DFT results

When tetragonal AgInS2 (110) (slab thickness = 8.2 Å) is calculated with DFT-PBEsol, the surface energy γ is 0.42 J/m2.
We ran DFT-r2SCAN on a neutral Li-on-Mg antisite (site 7 of 7) in LiMg14Sn in Amm2 (32-atom cell, from the pure elements) and found that its ΔEf is -0.19 eV.
When ordered W0.5Mo0.5Si2 (100) in C2/m, no. 12 (slab thickness = 3.9 Å) is calculated with optB88-vdW (remark: doubtful: it includes the strain energy of another functional's geometry), the surface energy γ is 2.30 J/m2.
When Br at the S position (site 1 of 2) in ordered HgS0.5Se0.5 in P3m1, no. 156 (substituted fraction x = 1/8) is calculated with DFT-r2SCAN, the ΔE_sub is -0.27 eV.
When F substituting for O (next to 2 Cd, 2 Mg and 2 Zn) in Mg2CdZnO4 in Cmmm (under -2% of biaxial strain in the (110) plane, 25% F) is calculated with TPSS, the theoretical energy separation between the highest filled and lowest empty states is 0.000 eV.
When FeCu4Al5 in P4/mmm, no. 123 is calculated with WC, the density of states within about 0.4 eV of the Fermi energy is 0.322 states/eV per atom.
When Li2MgPb (0001) in P63/mmc, no. 194 (slab thickness = 17.3 Å) is calculated with RPBE, the surface energy γ is 0.21 J/m2.
We ran DFT-PBE on substitutional Co in Mn in Fm-3m, no. 225 (substituted fraction x = 1/27) (remark: doubtful: it includes the strain energy of another functional's geometry) and found that its ΔE_sub is 0.05 eV.
We ran DFT-PBE on ordered Ta0.5Nb0.5As0.5P0.5 (100) in Imm2, no. 44 (slab thickness = 5.0 Å) (remark: doubtful: it includes the strain energy of another functional's geometry) and found that its surface energy γ is 2.41 J/m2.
When GaAl2Bi3 (010) in Imm2, no. 44 (slab thickness = 20.2 Å) is calculated with SevenNet-l3i5 (machine-learned potential), the surface energy γ is 0.34 J/m2.
We ran PET-OMat-S (machine-learned potential) on a neutral P vacancy in GaAlNP in Pmm2 (32-atom cell, from the pure elements) and found that its ΔEf is 1.27 eV.
We ran DFT-PBE on neutral antisite Hf on the Sn sublattice in HfSnSe4 in P-3m1, no. 164 (24-atom cell, chemical potentials of the pure elements) (remark: doubtful: it includes the strain energy of another functional's geometry) and found that its ΔEf is -2.81 eV.
We ran PBE+D3(BJ) on a nanosheet of ordered W0.5Mo0.5SSe in Cm, no. 8 (2 ML) and found that its mean distance to the closest neighbouring atom is 2.443 angstrom, its distance between the outermost atomic planes is 9.697 angstrom and its average layer-to-layer distance is 6.241 angstrom.
We ran DFT-PBEsol on the (110) surface of L10 PdNi in P4/mmm (5.6 Å film) and found that its surface energy γ is 2.10 J/m2.
We ran DFT-PBE on L10 NiFe (101) in P4/mmm, no. 123 (slab thickness = 4.1 Å) and found that its mean distance to the closest neighbouring atom is 2.419 angstrom, its geometric slab thickness excluding atomic radii is 2.169 angstrom and its smallest interatomic separation is 2.419 angstrom.
We ran DFT-PBE on Mo2CoS4 (001) in C2/m, no. 12 (slab thickness = 10.8 Å) and found that its WF is 5.16 eV.
We ran PBE+D4 on Bi at the Te position in ordered In0.5Ga0.5Se0.75Te0.25 in P3m1, no. 156 (substituted fraction x = 1/4) (remark: doubtful: it includes the strain energy of another functional's geometry) and found that its ΔE_sub is 0.98 eV.
When a nanosheet of Hg3B2O6 in R-3c, no. 167 (2 ML) is calculated with PBE+D3(BJ) (remark: doubtful), the mh* (harmonic average over directions) is 3.930 m_e.
We ran DFT-PBEsol on rocksalt NiH and found that its atomic volume is 6.2 Å3/atom.
We ran DFT-PBE on L21 TiCo2Mn and found that its formation enthalpy is -0.30 eV per atom.
We ran DFT-PBEsol on Cd at the Al position (site 1 of 4) in RhCo3Ni4Al8 in P4/mmm, no. 123 (12.5% Cd-doped) and found that its density of states within about 0.4 eV of the Fermi energy is 0.510 states/eV per atom.
We ran HSE06@PBE on a sheet of In2Ga4Se3S3 in Cm (2 layers) and found that its theoretical lowest direct bandgap is 2.316 eV.
We ran PET-OMat-S+D3(BJ) (machine-learned potential) on ordered Sn0.5SiGe1.5N4 in Pm, no. 6 and found that its modulus of rigidity (Hill average) is 67.15 GPa, its E_Hill is 176.6 GPa, its maximum phonon frequency at Γ (simulation cell) is 978.0 cm^-1, its mixing energy relative to SnGe5N8 and SnSi5N8 in the Pm structure is -0.898 meV/atom, its νH is 0.315 and its hardness (Vickers, empirical estimate) is 10.14 GPa.
When a neutral In monovacancy in Cu3Au-type Ag3In (In-rich limit, 32-atom supercell) is calculated with LAK (remark: doubtful: it includes the strain energy of another functional's geometry), the ΔEf is -0.75 eV.